Relaxed structures from a DFT study of the gas-phase reaction Ru(dmpd)2 + Si(NH2)4 → Ru(dmpd)(NH2) + Si(NH2)3(CH(C(CH2)(CH3))2); second reactant: a molecular model of an amino group, surface modeled: silicon nitride, dmpd: 2,4-dimethylpentadienyl

They can include metastable forms and fragments. Learned potentials proposed many of the starting structures.

The products' complex (14 C, 30 H, 4 N, 1 Ru and 1 Si atoms, singlet), relaxed in ωB97X-D3(BJ):
50
pbc="F F F"
Ru 0.898 -1.784 -0.266
C 2.677 -2.38 -1.244
H 3.56 -1.733 -1.18
H 2.909 -3.435 -1.086
C 1.705 -1.965 -2.214
C 2.002 -0.8 -3.133
H 1.104 -0.206 -3.366
H 2.424 -1.169 -4.083
H 2.757 -0.137 -2.684
C 0.387 -2.521 -2.263
H -0.305 -2.106 -3.003
C -0.175 -3.334 -1.228
C 0.61 -3.873 -0.153
H 0.018 -4.287 0.673
H 1.526 -4.436 -0.339
C -1.683 -3.469 -1.207
H -2.043 -3.624 -0.178
H -1.988 -4.355 -1.789
H -2.19 -2.589 -1.633
C 0.068 1.326 3.042
H 0.261 1.442 4.114
H 0.722 0.618 2.517
C -0.916 2.023 2.46
C -1.78 2.978 3.249
H -1.473 3.031 4.304
H -1.736 3.991 2.816
H -2.837 2.665 3.208
C -1.262 1.949 0.98
H -2.353 1.77 0.912
C -0.988 3.259 0.26
C -1.91 3.84 -0.52
H -1.696 4.765 -1.064
H -2.914 3.414 -0.63
C 0.379 3.863 0.46
H 0.523 4.146 1.516
H 0.519 4.756 -0.165
H 1.172 3.135 0.228
N -0.888 -1.034 0.81
H -1.782 -1.45 0.587
H -0.72 -1.075 1.808
Si -0.562 0.494 0.006
N 1.169 0.429 -0.192
H 1.581 0.93 -0.965
H 1.759 0.397 0.641
N -1.37 0.547 -1.493
H -1.786 1.406 -1.815
H -1.124 -0.087 -2.234
N 1.765 -1.459 1.607
H 1.289 -2.007 2.321
H 2.701 -1.856 1.608
